Calculated properties

| Compound | Symmetry | Case | Theory | Remark | Result |
|---|---|---|---|---|---|
| cubic ZnS | - | Ti_{Zn} | r2SCAN | - | Q_Bader(Ti), q = +2 1.85 e; Q_Bader(Ti), q = +1 1.70 e; Q_Bader(Ti), q = 0 1.42 e |
| surface step SiH₃Cl* → SiH₂Cl* + H* on the Ni termination of δ-Ni₂Si(100) (cell axes b < a < c) covered beforehand with 2.9 PF₃ per nm² | - | slab area 1.05 × 10⁻¹⁴ cm² per cell | optB88-vdW//rev-vdW-DF2 | the same calculation in rev-vdW-DF2 missed its lab check on clean surfaces' barriers | Ea,app (from the gas-phase reactant) -1.57 eV; change in transition-state energy from the clean surface, with both energies relative to the gas 0.08 eV |
| amorphous In-Zn oxide (In:Zn = 2:1) | - | O atom (bonded to 3 In and 1 Zn; 3.97 Å from the defect) at an O vacancy holding one H (charge +1; as H on metal; the missing O was bonded to 3 In and 1 Zn; nearest metals In at 1.9 Å, In at 2.3 Å, In at 2.3 Å, Zn at 2.7 Å and In at 3.3 Å) | r2SCAN | not checked against measurements; a learned potential made the glass; without the cell's charged background, about 0.2 eV higher per unit of positive charge; with the core hole its sign may differ | O 1s XPS binding energy shift (initial-state approximation) referenced to the mean of all O sites in the defect-free film 0.04 eV; change in the atom's initial-state O 1s binding energy on introducing the defect 0.14 eV |
| diamond-cubic Ge | Fd-3m, cubic | Oᵢ-N_{Ge} complex, at the measured lattice, charge 0, spin 1/2, about C1 symmetry, nucleus: Ge with 3 Ge at 2.45 Å, with the most spin | r2SCAN on HSE06 geometries | - | site spin magnetisation (Voronoi-cell integration) 0.448 electrons |
| Ta at the coincidence interface of Rh(111) with Ti-terminated TiN(111) | - | one solute atom per 1.00 nm², matched at 16:13 surface cells, rotated by 13.9°, TiN strained by -0.4% and -0.4% | RPBE | the same calculation in r2SCAN missed its lab check; an idealized interface, with no sites tried inside the TiN; the conductor would break within itself first | free-surface minus interface segregation energy per solute atom (Rice-Wang, negative = embrittling), with the solute on the Rh fracture surface -0.44 eV |
| pristine m-ZrO₂(001) | - | ordered monolayer of the amine C18H39N (R-NH2 → RNH2*, R = octadecyl), areal density 2.48 nm⁻², 2-molecule supercell | rev-vdW-DF2 | not checked against measurements; the surface may rebuild to a lower form; includes a rearrangement of the surface | grafting energy per molecule from the vapour onto the ungrafted surface (favourable when negative) -2.83 eV; SAM formation energy per area vs the unfunctionalized surface and gas-phase precursor (favorable when negative) -7.0 eV/nm² |
| unsupported (001) nanosheet comprising 6 cationic layers of m-HfO₂ (P21/c) | - | p(2×1), clean surfaces, 1 substitutional Ba at Hf sites with 1 O vacancy per 53 Å² cell, dopants in the surface cation layer | r2SCAN+rVV10 | not checked against measurements; includes a lasting rearrangement of the host | average effective coordination number (ECN) of barium atoms 4.0; average Ba–ligand distance in the first coordination shell 2.587 Å; average Bader effective charge of Ba 1.60 e; d_min(Ba–V_O) 2.50 Å; average bond vector change in regions remote from the dopants 0.02 Å |
| gaseous PGMEA | - | name: 1-methoxy-2-propyl acetate | binary-encounter-Bethe (BEB) theory on G0W0 levels//ωB97X-D3(BJ) | not checked against measurements | total cross section for ionization by electron impact at 12 eV 0.308 Å²; total cross section for ionization by electron impact at 15 eV 1.73 Å²; total cross section for ionization by electron impact at 20 eV 5.85 Å²; total cross section for ionization by electron impact at 30 eV 12.6 Å²; total cross section for ionization by electron impact at 50 eV 18.7 Å²; total cross section for ionization by electron impact at 70 eV 20.5 Å² |
| amorphous In-Ga mixed oxide with a molar In-to-Ga ratio of 2:1 | - | O atom (neighbours In at 2.15 Å (which has 5 O), In at 2.21 Å (5 O), In at 2.22 Å (5 O), In at 2.38 Å (6 O); 2.33 Å from the defect) at an O vacancy (charge 0; the missing O was bonded to 2 In and 1 Ga; nearest metals Ga at 1.6 Å, In at 2.0 Å, In at 2.6 Å, In at 3.1 Å and In at 3.4 Å) | HSE06 on r2SCAN geometries | such values missed their lab check; a learned potential made the glass | ¹⁷O quadrupole coupling constant (C_Q) 2.40 MHz; asymmetry ηQ of the quadrupole coupling tensor 0.76 |
| bare alpha-Al₂O₃ (0001) | - | F atom (bonded to C, and to Al of the surface) of intact adsorbed CH3F, adsorption density 0.73 nm⁻² | PBEsol ΔSCF on r2SCAN+rVV10 geometries | not checked against measurements; less sure, as electrons probably drifted into a level that the hole pulls down | F 1s binding energy minus that of F bonded to C in gaseous CH₃F 1.04 eV |
| HfAl₂O₅ in non-crystalline form | - | one N2 molecule, saddle point at a single cell's diffusion bottleneck, whose center is 1.89 Å from the closest atom of the guest-free glass, closest contact d(N–O) = 2.03 Å | r2SCAN+rVV10 | a learned potential made the glass; for the intact gas, which may also react with the glass; the gas reacts beyond the saddle; the gas is partly an ion, which semilocal DFT favours; a lower path may be missing | net Bader charge on the molecule -0.33 e; bond distance within the molecule 1.134 Å; greatest distance moved by any atom of the glass 0.48 Å; strain energy stored in the glass 1.84 eV |
| GaAs | F-43m, cubic | B substituting for Ga at the Ga-core 60° perfect dislocation, Burgers vector 1/2⟨110⟩, line along ⟨110⟩, glide plane (111), core structure: glide set, with a 5/7 ring and a single period, one defect per 16.0 Å of line | r2SCAN | - | distance between boron and its closest atom in the bulk, charge 0 2.17 Å; Löwdin charge of B in the bulk, charge state 0 -0.37 e; bulk defect relaxation volume (q = 0) -21.4 Å^3 |
| vacancy-compensated Hf-doped Al₀.₇₅Sc₀.₂₅N in the layered hexagonal phase, kept flat, with 6.25% Hf and 2.08% vacancies per cation site | - | Al₃₂Sc₁₂Hf₃N₄₈ SQS supercell, one configuration, coherent with wurtzite (0001) at -1% biaxial strain | r2SCAN | not checked against measurements | energy referenced to the wurtzite film 262.8 meV per formula unit |
| 4H-SiC | - | Si_{C}-C_{Si} complex, 4H polytype, charge +1, spin 1/2, on the hexagonal site of C and the quasi-cubic site of Si, about Cs symmetry, nucleus: Si with 1 C at 1.84 Å and 3 Si at 2.21 to 2.27 Å, part of the defect and with the most spin | r2SCAN on HSE06 geometries | - | site spin magnetisation (Voronoi-cell integration) 0.252 electrons |
| hydrolysis of the Si–H bond of the silicon cluster model SiH(SiH₃)F-H in water | - | extra explicit H2O: 3, medium: pure water, mechanism: associative | PBE0-D3(BJ)/SMD//B3LYP-D4 | this method missed its lab check | Δ‡G at 25 °C (greatest increase from the reactants or any preceding local minimum) 60.6 kJ/mol; decadic logarithm of the Eyring–Polanyi rate per bond in s⁻¹ at 25 °C in neat water 2.2 |
| a free-standing (001) film of 6 cation layers cut from tetragonal (P42/nmc) HfO2 | - | indexed on a 3.6 × 3.6 × 5.2 Å cell, with 1 × (O replaced by 2 Cl) on each face per 25 Å² cell | HSE06 on r2SCAN+rVV10 geometries | not checked against measurements; the bare film is only metastable; it may have no barrier to the lower form; only metastable | energy of the exchange reaction between the bare film and HCl, evolving H₂O, per O replaced by 2 Cl (negative if exothermic) 0.049 eV; change in ionization potential relative to the bare film (from the bulk VBM, averaged over both surfaces) 0.96 eV |